- near-interfacial V_O in model 2 of an amorphous SiO2/InGaZnO4 bilayer, both layers amorphous, 1.8 Å into the amorphous SiO2 from interface 1, total charge 0, reaction: Si-Si + a free H atom → Si• + H-Si, or a bridge of H: HISS (remark: one path at one site in one model; may include a change elsewhere in the stack; not checked against measurements) energy of the initial state relative to the neutral site alone and a free H atom 0.15 eV, energy of the transition state relative to the neutral site alone and a free H atom 0.22 eV, energy of the final state relative to the neutral site alone and a free H atom -2.48 eV